DFT results

* a C dangling bond (backed by three Si) near the interface of SiO2 on the polar faces of 4H-SiC (model 4), 0.9 Å into the 4H-SiC from interface 2, the C face, (000-1), of 4H-SiC against SiO2: TASK (remark: one site in one model; the same calculation in HSE06 failed its lab check) defect level (0/-1) above EV of 4H-SiC 1.38 eV